{"compound": "free pair of neutral boron and tellurium atoms", "system": "CM-frame energies, classical scattering off the repulsive wall of the lowest electronic state found", "method": "scalar-relativistic r2SCAN", "remark": "not checked against measurements", "momentum transfer cross-section σ_mt at a collision energy of 100 eV [Å²]": 2.80, "momentum transfer cross-section σ_mt at a collision energy of 300 eV [Å²]": 1.54, "momentum transfer cross-section σ_mt at a collision energy of 1000 eV [Å²]": 0.709, "momentum transfer cross-section σ_mt at a collision energy of 3000 eV [Å²]": 0.298}